DFT results

Q: What does HSE06 give for a Si dangling bond back-bonded to three O atoms near the interface of SiO2 on the polar (0001) and (000-1) faces of 4H-SiC (4.6 Å into the amorphous SiO2 from interface 1, the Si face, (0001), of 4H-SiC against SiO2, total charge 0, reaction: Si-H + NH3 → Si-NH2 + H2) (remark: one path at one site in one model; an end point may not be fully relaxed; more than one step, with one saddle converged; not checked against measurements)?
A: The energy of the transition state with respect to a lone neutral passivated site and a free NH3 molecule is 2.14 eV.